Computed values

ordered In0.5Ga0.5N [P3m1]
functional: MACE-MPA-0 (machine-learned potential)
volume: 13.9 Å³/atom

AgCrS2 (silver chromium disulfide) [R3m], +0.75% uniaxial strain parallel to [1-100]
functional: DFT (PBEsol)
remark: doubtful
hole mass (harmonic mean over directions): 0.750 m_e

La2CoSnO6 [Fm-3m]
functional: PET-OMat-S (machine-learned potential)
volume: 13.2 Å³/atom

Al2NAs [P3m1], constrained to the Al2NP lattice
functional: r2SCAN+D3(BJ)
mean distance to the nearest neighbour: 2.074 Å
mean distance from the As site to its first shell of neighbours: 2.327 Å